First-principles data

Within DFT-PBE, Na₂Fe₃Cl₈ (R3m, #160) is found to have a magnetization M of 0.00 μB per atom.